Calculated properties

Compound  System  Method  Remark  Result
t-HfO2 (100) slab in vacuum (P42/nmc, 8 cation layers)  clean surfaces, biaxial strain ε = +1.5%, indices of the 3.6 × 3.6 × 5.2 Å bulk cell  HSE06 on r2SCAN+rVV10 geometries  not checked against measurements; the film left that phase as it relaxed, and what it became depends on the search; the k-mesh can miss a band edge  ionisation energy I (mean of top and bottom faces) 6.75 eV; E_ea averaged over the two sides 1.41 eV; calculated E_gap (counting any surface states) 5.34 eV
Pca2_1 ZrO2 (110) slab in vacuum (8 cation layers)  bare slab, polar direction along c  r2SCAN+rVV10  not checked against measurements; the k-mesh can miss a band edge  ionisation energy I (mean of top and bottom faces) 5.83 eV; E_ea averaged over the two sides 1.85 eV; calculated E_gap (counting any surface states) 3.98 eV
free-standing Hf0.5Zr0.5O2 slab (parent phase: antipolar orthorhombic Pbca, orientation: (210), cation layers: 8)  pristine surface, alternating planes of hafnium and zirconium, indexed using lattice parameters 10.0, 5.2 and 5.1 Å  r2SCAN+rVV10  the same calculation in HSE06 missed its lab check; the k-mesh can miss a band edge  IE from the bulk valence band edge (higher-E_vac face) 6.37 eV; ionization energy (IE) from the bulk VBM to the lower of the two faces' vacuum levels 6.26 eV